Simulation summary

Formula  Symmetry  Theory  Bandwidth of hyperbolic dispersion [eV]  avg. Im ε_inter for λ from 800 to 2500 nm
SrLa4Pt4  I4/m  DFT (r2SCAN)  0.00  30
ScHfNb  P4/nmm  DFT (r2SCAN)  0.00  49
Ba8IrPdPt2  Cmmm  DFT (r2SCAN)  0.00  19
ScMgGa4  Immm  DFT (r2SCAN)  0.00  44
Pt2SbTe2  P63/mmc  r²SCAN+rVV10  0.00  44
ScPdGa4  Cmcm  DFT (r2SCAN)  0.00  44
Ca2IrZn  R3m  r²SCAN+rVV10  0.00  21
Sr2IrGa6  P-3m1  DFT (r2SCAN)  0.00  51